According to r2SCAN meta-GGA, the manganese cobalt arsenide MnCoAs₆ (C2/m, no. 12) has a maximum spin moment within an atomic sphere of 2.87 μB, an average spin splitting in the highest 1 eV of occupied states of 0.073 eV, an average spin splitting in the lowest 1 eV of unoccupied states of 0.11 eV, a maximum current spin polarization of 17 % and an E(best non-AM order) − E(best AM order) of 32 meV per magnetic atom. At the r2SCAN meta-GGA level, the tantalum palladium nitride Ta₄Pd₂N (Fd3̄m, no. 227) shows a Ta 5d orbital occupancy per atom of 3.8, a centre of gravity of the occupied Ta 5d states with respect to the Fermi energy of -2.60 eV, a Pd 4d orbital occupancy per atom of 9.1, a centre of gravity of the occupied Pd 4d states with respect to the Fermi energy of -4.28 eV, a N 2p orbital occupancy per atom of 4.1 and a centre of gravity of the occupied N 2p states with respect to the Fermi energy of -6.27 eV. At the r2SCAN meta-GGA level, NbPd6Sn (P4/mmm) shows a Nb 4d orbital occupancy per atom of 3.9, a centre of gravity of the occupied Nb 4d states with respect to the Fermi energy of -3.63 eV, a Pd 4d orbital occupancy per atom of 9.3, a centre of gravity of the occupied Pd 4d states with respect to the Fermi energy of -3.56 eV, a Sn 5s orbital occupancy per atom of 1.4 and a centre of gravity of the occupied Sn 5s states with respect to the Fermi energy of -8.08 eV. According to HSE06 hybrid DFT, the potassium thallium iodide K₄TlI₅ (I4/m, no. 87) has a calculated E_gap of 4.08 eV. According to r2SCAN meta-GGA, the Ta-W compound Ta₃W (P2/m, no. 10) has a V/N of 17.4 Å^3/atom. According to r2SCAN+U, Mn₃AsO₈H₄ (Pnma, no. 62) has a shortest H–O bond length of 0.97 Å, a shortest As–O bond length of 1.69 Å and a shortest Mn–O bond length of 1.92 Å. At the r2SCAN meta-GGA level, the La-Fe-In compound LaFeIn₅ (P4/mmm, no. 123) shows a La 5d partial density of states at the Fermi level per eV per La atom of 0.37, a La 4f partial density of states at the Fermi level per eV per La atom of 0.092, a Fe 3d partial density of states at the Fermi level per eV per Fe atom of 0.69, an In 5s partial density of states at the Fermi level per eV per In atom of 0.043 and an In 5p partial density of states at the Fermi level per eV per In atom of 0.20. At the r2SCAN meta-GGA level, TiMnSi (P-62m) shows an unscreened Drude plasma energy of 2.22 eV, an unscreened plasma energy (minimum over polarisation directions) of 1.55 eV, a lowest volume plasmon energy E_p of 18.81 eV, a plasmonic quality factor −ε_1/ε_2 at 633 nm of 0.06, an α_s (opaque sample) of 46 % and a VLT (10 nm film) of 27 %. According to HSE06 hybrid DFT, GeSeS (Pmm2, no. 25) has a calculated lowest direct bandgap of 0.90 eV and a calculated band gap including spin-orbit coupling of 0.92 eV. At the r2SCAN+rVV10 level, Au4Bi3Sb (Pm-3m) shows a lightness in the CIE L*a*b* color space of 92, an a* (CIELAB colour) of -2, a b* of -3 and a CIELAB chroma of 3. At the r2SCAN meta-GGA level, Mg5Sb (Cmmm) (remark: metallic, and in good metals electrons carry most of the heat) shows a bulk-to-shear modulus ratio of 2.34, a v_l of 4.82 km s⁻¹, a transverse acoustic velocity of 2.52 km s⁻¹, an average speed of sound of 2.82 km s⁻¹, a Debye temperature T_D of 297 K and a minimal lattice thermal conductivity (k_min) of 0.69 W/m·K. At the r2SCAN meta-GGA level, monoclinic Li₃In₂P₃O₁₂ shows a ΔH_f of -2.38 eV per atom. At the r2SCAN meta-GGA level, the Sr-Pd-Ga compound Sr₄PdGa₃ (Pmm2, no. 25) shows an electronic density of states at the Fermi level N(E_F) of 0.61 per eV per atom. At the r2SCAN meta-GGA level, Ca2Ir2GaAl (Ibam) shows a shortest Ir–Al bond length of 2.49 Å, a shortest Ir–Ga bond length of 2.53 Å and a shortest Ca–Ir bond length of 3.11 Å. At the r2SCAN meta-GGA level, the Mg-Cu-Ag compound Mg₆Cu₂Ag (Immm, no. 71) shows a plasma frequency of 4.94 eV, a square root of the mean-square Fermi velocity of 7.88 ×10⁵ m/s, a product of resistivity and mean free path of 17.1 ×10⁻¹⁶ Ω m², a smallest principal plasma frequency of 4.70 eV, a maximum plasma energy ħω_p of 5.11 eV and a best-axis ρλ of 16.2 ×10⁻¹⁶ Ω m². According to r2SCAN meta-GGA, Cu₂BaSbAs (P4/nmm, no. 129) has a plasma frequency of 4.37 eV, a square root of the mean-square Fermi velocity of 6.62 ×10⁵ m/s, a product of resistivity and mean free path of 18.4 ×10⁻¹⁶ Ω m², a smallest principal plasma frequency of 2.35 eV, a maximum plasma energy ħω_p of 5.09 eV and a best-axis ρλ of 13.7 ×10⁻¹⁶ Ω m². According to r2SCAN meta-GGA, the silver selenide Ag₃Se₂ (P4̄2₁m, no. 113) has a shortest Ag–Se bond length of 2.61 Å. At the r2SCAN+rVV10 level, HoICl2 (C2/m) (remark: 4f levels left out) shows a calculated E_gap of 3.81 eV. According to r2SCAN meta-GGA, Hf2PtGa2 (P4/mbm) has an unscreened Drude plasma energy of 2.50 eV, an unscreened plasma energy (minimum over polarisation directions) of 2.15 eV, a lowest volume plasmon energy E_p of 16.61 eV, an α_s (opaque sample) of 50 %, a VLT (10 nm film) of 23 % and a hyperbolic bandwidth of 0.00 eV. At the r2SCAN meta-GGA level, the La-Cu-Ga compound La₃CuGa₁₀ (Pmmm, no. 47) shows a spectral reflectance R(λ) at 450 nm of 57 %, a spectral reflectance R(λ) at 550 nm of 57 %, a spectral reflectance R(λ) at 633 nm of 58 % and a spectral reflectance R(λ) at 650 nm of 58 %. At the r2SCAN meta-GGA level, the silver fluoride Ag₅F₈ (C2/m, no. 12) shows a G of 9.8 GPa, a Young modulus of 26.8 GPa, a Poisson's ratio ν of 0.36, a density ρ of 5.73 g/cm³, a bulk modulus of 26.4 GPa and a universal anisotropic index of 6.7. At the r2SCAN meta-GGA level, ordered Mg₀.₅Zn₂.₅Ga (Immm, no. 71) shows a spectral reflectance R(λ) at 450 nm of 71 %, a spectral reflectance R(λ) at 550 nm of 72 %, a spectral reflectance R(λ) at 633 nm of 72 % and a spectral reflectance R(λ) at 650 nm of 72 %. At the r2SCAN+rVV10 level, In4SeS3 (Pmn21) shows a main component V_zz of the EFG tensor at Se of -19.2 ×10²¹ V/m² and a Se quadrupolar asymmetry parameter η_Q of 0.57. According to r2SCAN meta-GGA, the V-Fe-Ru compound V₅FeRu₄ (P4/mmm, no. 123) has an unscreened Drude plasma energy of 4.84 eV, an unscreened plasma energy (minimum over polarisation directions) of 4.18 eV, a lowest volume plasmon energy E_p of 10.96 eV, an α_s (opaque sample) of 37 %, a VLT (10 nm film) of 13 % and a hyperbolic bandwidth of 0.00 eV. At the r2SCAN meta-GGA level, the W-Ni-Ir compound W₃NiIr₄ (I4/mmm, no. 139) shows a calculated band gap including spin-orbit coupling of 0.00 eV. According to r2SCAN meta-GGA, the lithium thulium scandium selenide Li₃TmSc₂Se₆ (C2/m, no. 12) has an energy separation ΔE to the next valence band of 0.00 eV. According to r2SCAN meta-GGA, the Cr-Ru-Rh compound CrRuRh₂ (Pmm2, no. 25) has a G of 136 GPa, a Young modulus of 346 GPa, a Poisson's ratio ν of 0.27, a density ρ of 11.1 g/cm³, a bulk modulus of 248 GPa and a universal anisotropic index of 0.17. According to r2SCAN+rVV10, V₂CTe₂ (P3̄m1, no. 164) has a spectral position of the reflectivity minimum of 520 nm and a reflectivity at the dip of 38 %. At the r2SCAN meta-GGA level, the cesium strontium tantalum oxide CsSr₂TaO₅ (Immm, no. 71) shows an electron density-of-states effective mass of 1.9 m0, an effective conduction band density of states (300 K) of 6.4e+19 cm^-3, a CB1–CB2 separation of 0.00 eV, a hole effective mass of 5.7 m0, a density-of-states mass m_d* for holes of 11 m0 and a hole effective density of states (Nv) at 300 K of 9.7e+20 cm^-3. At the r2SCAN+U shifted to the HSE06 gap level, the yttrium manganese oxide Y₃MnO₇ (C222₁, no. 20) shows a refractive index along the a axis at 589 nm of 2.56, an index of refraction along b at a wavelength of 589 nm of 3.01 and a refractive index n_c at 589 nm of 2.40. According to r2SCAN+rVV10, BaPdSb3 (Cmcm) has a lightness in the CIE L*a*b* color space of 78, an a* (CIELAB colour) of 1, a b* of 2 and a CIELAB chroma of 2. At the r2SCAN meta-GGA level, the Sc-Zr-Al compound Sc₁₄ZrAl (Amm2, no. 38) shows a magnetic polarization J of 0.043 T and a spin polarization P at the Fermi energy of -14 %.